DFT results

Task: estimate the LDA result for Ti2Ru2IrRhAl2 [I4mm] (remark: doubtful: it includes the strain energy of another functional's geometry).
Answer: energy of mixing from TiRuRhAl and TiRuIrAl in the P4mm structure -4.274 meV/atom